Calculated properties

PBEsol+DMFT predicts that BaRh [P6_3/mmc, no. 194] has a theoretical energy gap of 0.00 eV.

vdW-DF2 predicts that Y2ZnAlC [P4/mmm, no. 123] has a theoretical energy gap of 0.00 eV.

r²SCAN+D3(BJ) predicts that CuAu-ordered CuInS2 [P-4m2, no. 115] ((001) in-plane biaxial strain of +1%) has a theoretical energy gap of 0.32 eV. Experiment gives unstrained CuInS2 (chalcopyrite, I-42d) a band gap of 1.43 eV.

mTASK gives MgSiO3 [P2_1/m, no. 11] a theoretical energy gap of 8.27 eV. As measured, MgSiO3 (enstatite, Pbca) has a band gap of 8.8 eV (300 K, normal-incidence specular reflectance).

HSE predicts that Al4AsBi3 [Pmm2, no. 25] (fixed Al4AsSb3 cell) has a theoretical energy gap of 0.72 eV.

HSE gives Ag5Al [P-62m] a theoretical energy gap of 0.00 eV.

HSE predicts that MnInAl [P4_2/mmc, no. 131] (remark: not the ground state) has a theoretical energy gap of 0.00 eV.

HSE gives Fr2CuAgTiS4 [C222, no. 21] a theoretical energy gap of 2.54 eV.